DFT results

According to DFT-LDA, TaV2CN2 [P3m1] (on the lattice of TaNb2CN2) has a density of states within about 0.2 eV of the Fermi level of 0.656 states/eV per atom and a largest spin moment on one atom of 0.001 μB.

According to MS2, cubic CaC6 [Pm-3m] has a density of states within about 0.2 eV of the Fermi level of 0.509 states/eV per atom.